First-principles data

r2SCAN predicts that Hf2AlN MAX phase has a rms displacement at 298 K (Hf, c) of 0.055 Å, a rms displacement at 298 K (Hf, perpendicular to c) of 0.052 Å, a rms displacement at 298 K (Al, c) of 0.060 Å, a rms displacement at 298 K (Al, perpendicular to c) of 0.099 Å, a rms displacement at 298 K (N, c) of 0.068 Å and a rms displacement at 298 K (N, perpendicular to c) of 0.060 Å. PBEsol with spin–orbit coupling gives L12 Pt3Zn a highest phonon energy of 27 meV.